DFT results

| Compound | Space group | System | Theory | Substitution energy [eV] |
|---|---|---|---|---|
| TiZrHfN3 | C2 | C incorporated on the N sublattice (C(N)) (site 2 of 3), 1-in-15 replacement | PBEsol | 1.67 |